DFT results

| Formula | Case | Functional | Remark | Result |
|---|---|---|---|---|
| otherwise H-covered Ge(110) | band of the bend of H bonded to Ge and Si (the lower in wavenumber of 2 such; one mode per cell) at the reacting site after the step SiH3* → SiH* + H2(g) (at two bonded surface atoms (Ge-SiH3 and Ge-H)), 1.4 nm² cell | r2SCAN+rVV10 | not checked against measurements; this method's intensities are noisy on Si and Ge, and weak ones by twofold or more; the product may have lower forms | infrared intensity (per cell, field normal to the surface) 0.0 km/mol |
| α-cristobalite SiO2(101) with 4.9 single silanols per nm² | band of the O-H stretch of OH bonded to Si (the lower in wavenumber of 2 such; one mode per cell) at the reacting site after the step O-Hf(C5H5)(NMe2)2* → O-HfH(C5H5)(NMe2)* + MeN=CH2 (earlier: HfCp(NMe2)3 binds at O-H and loses NMe2 as HNMe2), 1.6 nm² cell | r2SCAN+rVV10 | not checked against measurements; the product may have lower forms | infrared intensity (per cell, field normal to the surface) 43 km/mol |
| Si(100)-(2×1) with the dangling bond of each dimer atom saturated by H | band of the wag of CH2 bonded to C and N (mixed with the umbrella of CH3 bonded to C; 3 modes per cell) at the reacting site after the step Si-H* + Hf(NEtMe)4 → Si-Hf(NEtMe)3* + HNEtMe, cell area 1.2 nm² | PBEsol | not checked against measurements; the product may have lower forms; rough, from few k-points | infrared intensity (per cell, summed over both in-plane directions) 55 km/mol |
| β-Si3N4(0001) with NH2 and NH coverages of 6.0 and 6.0 nm⁻² | band of the antisymmetric C-H stretch of CH3 bonded to N (the 3rd highest in wavenumber of 3 such; 4 modes per cell) at the reacting site after the step N-H* + HfCp(NMe2)3 → N-Hf(C5H5)(NMe2)2* + HNMe2, cell area 1.5 nm² | PBEsol | not checked against measurements; the product may have lower forms | infrared intensity (per cell, field normal to the surface) 23 km/mol |
| hydroxylated (001) surface of monoclinic HfO2 with 7.6 bridging OH groups per nm² | band of the bend of OH bonded to two Hf (the 2nd highest in wavenumber of 3 such; 4 modes per cell) at the reacting site before the step O-H* + HfCl4 → O-HfCl3* + HCl, cell area 1.1 nm² | r2SCAN+rVV10 | not checked against measurements | infrared intensity (per cell, field normal to the surface) 62 km/mol |
| clean Si0.5Ge0.5(001)-2×1 | band of the antisymmetric Si-Cl stretch of Cl bonded to Si (one mode per cell) at the reacting site after the step SiH2Cl2(g) → SiHCl2* + H* (at the two atoms of one dimer (bare Si and bare Si)), cell area 2.5 nm² | PBEsol | not checked against measurements; the product may have lower forms | infrared intensity (per cell, field normal to the surface) 2.8 km/mol |
| hydroxylated α-Al2O3(0001) with a bridging OH density of 15.3 nm⁻² | band of the O-Si stretch of SiH3 bonded to O (mixed with the antisymmetric deformation of SiH3 bonded to O; skeletal bend at Al bonded to six O; one mode per cell) at the reacting site after the step O-H* + SiH3(NSi2H6) → O-SiH3* + disilazane, cell area 1.4 nm² | PBEsol | not checked against measurements; the product may have lower forms; rough, from few k-points | infrared intensity (per cell, summed over both in-plane directions) 8.8 km/mol |
| (NH2 + H)/AlN(10-10) at full coverage (one NH2 atop each surface Al, one H atop each surface N) | band of the C-H stretch of CH2 bonded to C and N (the 3rd highest in wavenumber of 3 such; 4 modes per cell) at the reacting site after the step N-H* + Hf(NEtMe)4 → N-Hf(NEtMe)3* + HNEtMe, cell area 0.9 nm² | PBEsol | not checked against measurements; the product may have lower forms; rough, from few k-points | infrared intensity (per cell, summed over both in-plane directions) 640 km/mol |